Calculated properties

Compound	Symmetry	Case	Method	Formation enthalpy [eV]
Zn2FeCr3O8	R-3m	neutral O vacancy, O-rich	r2SCAN+U	5.29